Calculated properties

At the DFT (PBEsol) level, a freestanding sheet of CuSe shows an electron work function of 5.63 eV. At the DFT (PBE) level, a sheet of HfPtZr2Te8 shows an electron work function of 4.71 eV. According to DFT-LDA, a freestanding sheet of ordered Hf0.5Zr0.5SnSe4 (uniaxially strained by +1.2% along a shortest lattice vector) has an electron work function of 6.01 eV. At the DFT (PBEsol) level, a freestanding sheet of TaS2 shows an electron work function of 5.09 eV. At the r2SCAN meta-GGA level, a freestanding sheet of NiPS3 (under an in-plane biaxial strain of +4.5%) (remark: doubtful) shows an electron work function of 5.46 eV. At the PBE+U level, a freestanding sheet of ordered FeS0.5Te0.5 (remark: doubtful: a missing or small moment may come from starting with too little spin, or none) shows an electron work function of 4.00 eV. At the DFT (PBE) level, a freestanding sheet of Mn2VSbTe5 (under an in-plane biaxial strain of +2%) (remark: doubtful) shows an electron work function of 4.88 eV. According to DFT (PBE), a freestanding sheet of BiTaS2Se2 has an electron work function of 5.62 eV. According to DFT (PBE), a sheet of Mo2ReS3Se3 (remark: doubtful) has an electron work function of 4.01 eV. At the HSE06 hybrid DFT level, a freestanding sheet of CaSnSe2Te (constrained to the PbSnSe2Te lattice) (remark: doubtful: this k-mesh is coarse for a metal) shows an electron work function of 5.44 eV. At the DFT (PBE) level, a freestanding sheet of VNbSe4 (constrained to the VNbS4 lattice) shows an electron work function of 5.39 eV. According to HSE06 hybrid DFT, a freestanding sheet of C (remark: doubtful) has an electron work function of 4.30 eV.